compound  system  functional  remark  result
bare (110) face of molybdenum  butylphosphonic acid adsorbed, simulation cell cross-section 1.12 nm²  r2SCAN+rVV10  -  minimum interatomic distance between O of the adsorbed molecule and Mo of the substrate surface 2.25 angstrom; largest P-O bond stretch on adsorption 4 %; Q_Bader(adsorbate) -0.18 e
(0001)-oriented β-Si3N4 whose surface, originally holding 6.0 F and 6.0 NH per nm², has lost 2.7 N/nm² and gained 3 F for every N lost  1.50 nm^2 surface supercell  r2SCAN+rVV10  a rebuilt layer, which a real surface needn't reach; from a provisional projection; this coverage is unstable against its neighbours, or a lower structure was missed  back-bond strength as mean ICOHP before modification, Si–N bonds that stay intact at surface Si bonding to 1 added F -8.15 eV; mean ICOHP of the intact Si–N back bonds after modification, for surface Si bonded to 1 added F -8.07 eV